Computed values

compound & case & method & absorptance of the freestanding film at 193 nm [%] \\
\hline
CuAuRb2Te2 & (100) film, about 8 Å thick (on the ordered crystal's own axes) & TASK & 8.227 \\